First-principles data

crystal, symmetry, system, theory, DOS near E_F (about ±0.2 eV) [states/eV per atom], spin polarization P close to the Fermi level [%], maximum spin magnetic moment on a single atom [Bohr magnetons]
CoPd4Ni3, P3m1, "(11-20) surface, 6.6 Å film", DFT-r2SCAN, 0.991, -63.53, 2.194